Calculated properties

PbGe8Si3 [P3m1] by PET-OMAD-S (machine-learned potential) (remark: without LO-TO splitting) => highest phonon wavenumber at q = 0 (without LO–TO splitting) 377 cm⁻¹
CoIr3Sb4Se4 [R3] by PBEsol => elastic-constant Debye temperature TD 354.6 K
Fr2MoOI5 [I4mm], -4.5% uniaxial strain along [110], other dimensions held by r2SCANh (remark: not the ground state) => magnetic moment per atom 0.11 Bohr magnetons per atom
ZrAu2Ga intermetallic [I4/mmm] by PBEsol => V/N 17.8 A^3/atom
CuAg [P6/mmm] by PBEsol => bulk modulus B0 108 GPa
C4S6 [P21/c] by BEEF-vdW (remark: doubtful: it relaxed to a cell whose proportions differ from the given one's by over 8%) => calculated band gap 1.85 eV
Rb2PdAsP [P2_1/m], -1.2% biaxial strain in the (001) plane by PBEsol (remark: doubtful) => static k value 12.2
CoSiN2 [P6_3/mmc] by HSE06 => elastic constant C33 756.2 GPa, elastic constant C44 66.52 GPa, ν_VRH 0.319, polycrystalline longitudinal sound velocity 8.111 km s⁻¹, isotropic aggregate VS 4.181 km s⁻¹, elastic-constant Debye temperature TD 656.5 K
MnIr2Ga [P4/mmm] by r2SCAN+rVV10 (remark: doubtful: it includes the strain energy of another functional's geometry) => enthalpy of formation -0.49 eV per atom
cobalt aluminum germanide (Co3Al2Ge) [Cmmm] by HSE06 => V/N 11.5 A^3/atom
lead germanide (Pb2Ge3) [C2/m] by r2SCAN (remark: without LO-TO splitting) => highest phonon wavenumber at q = 0 (without LO–TO splitting) 250 cm⁻¹
titanium molybdenum nitride (TiMo3N4) [P-3m1] by MACE-MPA-0 (machine-learned potential) => GH 180.8 GPa, VRH Young's modulus 470.6 GPa, elastic constant C11 618.8 GPa, elastic constant C12 270.2 GPa, elastic constant C13 249.3 GPa, elastic constant C33 795.3 GPa
Hf4PbSiAs6 [I-42m] by PBEsol => V/N 19.0 A^3/atom
MgGaAlSeS2Te [P1], +1.6% biaxial strain in the (001) plane, other dimensions held by HSE06 => calculated band gap 2.85 eV
manganese indium gallium telluride (MnInGaTe4) [I-4], on the lattice of MgInGaTe4 by PET-OMat-S (machine-learned potential) (remark: without LO-TO splitting) => highest phonon wavenumber at q = 0 (without LO–TO splitting) 189 cm⁻¹
Mg2Zn2S2SeTe [Pm] by AM05 => calculated band gap 1.62 eV